ordered AlSb₀.₅As₀.₅ in P4̄m2, point defect Sn_Sb, ordered alloy / HSE06 (remark: not checked against measurements) / zero phonon line (electron capture at charge 0): 0.82 eV / relaxation energy (electron capture at charge 0): 0.26 eV / mean phonon energy (electron capture at charge 0): 35 meV / lower bound on the Huang Rhys factor (electron capture at charge 0): 7.6 / classical barrier to nonradiative capture (electron capture at charge 0): 0.29 eV / emission peak if radiative (electron capture at charge 0): 0.55 eV
luzonite-type Ga₀.₇₅Al₀.₂₅As, point defect Ru_Ga, ordered alloy / HSE06 / zero phonon line (electron capture at charge +1): 0.96 eV / relaxation energy (electron capture at charge +1): 0.18 eV / mean phonon energy (electron capture at charge +1): 22 meV / lower bound on the Huang Rhys factor (electron capture at charge +1): 8.2 / classical barrier to nonradiative capture (electron capture at charge +1): 0.84 eV / emission peak if radiative (electron capture at charge +1): 0.78 eV